Q: What does HSE06 give for LiCuPuSe$_3$ in Cmcm?
A: The computed band gap is 0.66 eV.

Q: What does r²SCAN shifted to the HSE06 gap give for Bi2(O2)F6 in P21/c?
A: The refractive index at long wavelengths is 1.69, the electronic permittivity is 2.85, the refractive index at 589 nm is 1.71, the birefringence at long wavelengths is 0.095, the birefringence at 589 nm is 0.100 and the Abbe number is 42.